First-principles data

PBEsol gives NiIn2 [Fm-3m] (+1% biaxial strain in the (001) plane) an average DOS within approximately ±0.2 eV of the Fermi level of 0.445 states/eV per atom, an avg. Fermi velocity v$_{F}$ of 9.642 10⁵ m/s, an E(ε) − E(0) of 2.044 meV/atom and an average in-plane normal stress (+ tensile, − compressive) of 1.629 GPa.

HSE06 predicts that tetragonal Ru$_{2}$PdSi$_{2}$ (ruthenium palladium silicide) [P4/mbm] has an average DOS within approximately ±0.2 eV of the Fermi level of 0.390 states/eV per atom.